According to r2SCAN, monoclinic Na4BeH6 (Cc, #9) has a mean Bader charge (Na) of 0.84 e, a mean Bader charge (Be) of 1.61 e and a mean Bader charge (H) of -0.83 e.

At the r2SCAN level, tetragonal VMoRh (P4/nmm, #129) shows an interband ε2 (3 eV) of 26 and an interband ε2 (5 eV) of 14.

According to HSE06, monoclinic Rb2CaHfTe4 (P2/m, #10) has a theoretical band gap of 1.00 eV.

At the r2SCAN+rVV10 level, C11H8IN3O2 (P-1) shows an electrons per atom (filled shells, N 2p) of 3.4, a band centre from the valence band top (filled shells, N 2p) of -4.31 eV, an electrons per atom (filled shells, I 5p) of 4.9 and a band centre from the valence band top (filled shells, I 5p) of -1.49 eV.

According to r2SCAN+U, Tl2SrNpF8 (Pmmm) has a mean Bader basin volume (Tl) of 29.3 Å³, a mean Bader basin volume (Sr) of 17.0 Å³, a mean Bader basin volume (Np) of 15.8 Å³ and a mean Bader basin volume (F) of 15.1 Å³.

According to r2SCAN, orthorhombic LaAuIn4 (Cmcm, #63) has an elastic constant (C44) of 9.5 GPa, an elastic constant (C55) of 39.3 GPa and an elastic constant (C66) of 18.2 GPa.

At the r2SCAN level, Sr2RhPaO6 (Fm-3m) shows a highest NQR line (O) of 0.852 MHz.

At the r2SCAN level, hexagonal La10Ga3Te3 (P-62m, #189) shows a theoretical band gap of 0.00 eV.

At the r2SCAN+rVV10 level, orthorhombic CsAuSe (Cmcm, #63) shows an electron mass (along c) of 0.29 m_e, an electron mass (along b) of 0.30 m_e and an electron mass (along a) of 1.1 m_e.

According to r2SCAN, rhombohedral CaLa2Ni8Pt (R-3m, #166) has an electrons per atom (filled shells, La 5d) of 2.5, a band centre from the Fermi level (filled shells, La 5d) of -2.95 eV, an electrons per atom (filled shells, La 4f) of 0.3, a band centre from the Fermi level (filled shells, La 4f) of -2.10 eV, an electrons per atom (filled shells, Ni 3d) of 8.9 and a band centre from the Fermi level (filled shells, Ni 3d) of -1.86 eV.

According to r2SCAN+SOC, Li3Tl3PdO8 (R-3m) has a r2SCAN gap with the coupling of 1.36 eV.

According to r2SCAN+rVV10, tetragonal BaCdI4 (I41/amd, #141) has a field gradient Vzz (Ba) of 0.117 ×10²¹ V/m², a field gradient's asymmetry (Ba) of 0.00, a quadrupole coupling size (Ba) of 0.665 MHz, a highest NQR line (Ba) of 0.333 MHz, a field gradient Vzz (Cd) of -3.97 ×10²¹ V/m² and a field gradient's asymmetry (Cd) of 0.00.